Calculations on the (010) surface plane of Cu2SiSe3 in Cc (11.6 Å film) with HSE06 yield a calculated minimum direct band gap of 1.623 eV.